Computed values

When SiH2I adsorbed on the Si-terminated NbSi2(10-12) surface pre-covered by 16.9 Nb nm⁻² (slab cell with a surface area of 1.53 nm²) is calculated with rev-vdW-DF2 (remark: an adsorbed state may be short-lived; the layer has a lower arrangement that the search missed; the layer is metastable), the d_min(Si–Nb), adsorbate Si to surface Nb is 2.58 Å, the d_min(H–Nb), adsorbate H to surface Nb is 1.94 Å, the maximum Si-H bond length within the adsorbate is 1.67 Å and the Si-I bond length of the adsorbed species is 2.51 Å.